crystal & space group & method & remark & mixing enthalpy with respect to Cmc21 Ba$_{2}$CdAs$_{2}$ and Cmc21 Ba$_{2}$SnAs$_{2}$ [meV/atom] \\
\hline
Ba$_{4}$CdSnAs$_{4}$ & #8 & PET-MAD-S 1.6 (machine-learned potential) & doubtful: the cell and its end members may not have kept one structure & 33.62 \\